We ran HSE06+D3(BJ) on a freestanding sheet of Mo4ReS8Se2 in No. 8 (2-layer slab) and found that its calculated energy gap is 0.0 eV.
When W5MoAl2 in P-4m2 is calculated with HSE03+SOC, the calculated energy gap is 0.0 eV.
We ran HSE06 hybrid DFT on a (001) surface slab of MnAl2Ge (manganese aluminum germanide) (around 8 Å in thickness, indices relative to the ordered structure's axes) and found that its calculated energy gap is 0.0 eV.
When a (101) surface slab of Mg3AuAg2 intermetallic (film thickness ~9 Å, {310}-oriented with respect to the parent cubic axes, Cd in place of the outermost Ag) is calculated with HSE06 hybrid DFT, the calculated energy gap is 0.0 eV.